Calculated properties

| crystal | theory | mean interatomic distance between gadolinium and its 8 nearest neighbouring atoms [Å] |
|---|---|---|
| fergusonite NbGdO4 | DFT (PBEsol) | 2.377 |